1. Ge1 In2 Ti1 (space group P21/c): r²SCAN density of states at the Fermi energy 0.45 per eV per atom
2. Ni4 P3 Ti2 (space group Pm): r²SCAN+rVV10 density of states at the Fermi energy 0.52 per eV per atom
3. Fe1 In4 Si5 (space group P3m1): r²SCAN density of states at the Fermi energy 0.20 per eV per atom
4. Ge1 Sr1 W4 (space group Pmm2): r²SCAN density of states at the Fermi energy 0.44 per eV per atom
5. CuGeC (space group P3): r²SCAN density of states at the Fermi energy 0.13 per eV per atom
6. Fe2 O6 Os1 (space group P42/mnm): r²SCAN+U density of states at the Fermi energy 0.134 per eV per atom
7. Nb1 S5 Y2 (space group Pnma): r²SCAN+rVV10 density of states at the Fermi energy 0.19 per eV per atom
8. P2 Sc1 W1 (space group P1): r²SCAN+rVV10 density of states at the Fermi energy 0.28 per eV per atom
9. C1 Ca1 V1 (space group P1): r²SCAN density of states at the Fermi energy 0.51 per eV per atom
10. Fe1 Hf1 S5 Zr1 (space group P2/c): r²SCAN+rVV10 density of states at the Fermi energy 0.10 per eV per atom
11. Bi1 Ga5 Ge2 (space group R-3m): r²SCAN density of states at the Fermi energy 0.08 per eV per atom
12. Hf5C2 (space group Cm): r²SCAN density of states at the Fermi energy 0.39 per eV per atom
13. N6 Zr5 (space group Cmcm): r²SCAN density of states at the Fermi energy 0.244 per eV per atom
14. H6 Sr1 Ti2 (space group P-1): r²SCAN density of states at the Fermi energy 0.19 per eV per atom
15. Cu9 Ge1 (space group P-1): r²SCAN density of states at the Fermi energy 0.27 per eV per atom
16. Ir1 Li2 Se5 Te1 (space group P-1): r²SCAN density of states at the Fermi energy 0.18 per eV per atom
17. Ge3 Ta2 Zr1 (space group P21/c): r²SCAN density of states at the Fermi energy 0.36 per eV per atom
18. Co1 Si2 Sn2 (space group P1): r²SCAN density of states at the Fermi energy 0.21 per eV per atom
19. Lu1 Mn4 Si2 (space group P42/mnm): r²SCAN density of states at the Fermi energy 0.486 per eV per atom
20. Co2GeAs (space group P-6m2): r²SCAN density of states at the Fermi energy 0.559 per eV per atom
21. As2 Ba2 Ni1 (space group Ccce): r²SCAN density of states at the Fermi energy 0.30 per eV per atom
22. Nb3 S4 (space group P63mc): r²SCAN+rVV10 density of states at the Fermi energy 0.328 per eV per atom
23. SnSi6 (space group P-3m1): r²SCAN density of states at the Fermi energy 0.09 per eV per atom
24. Bi3 Sc1 Sn2 (space group P3m1): r²SCAN+rVV10 density of states at the Fermi energy 0.17 per eV per atom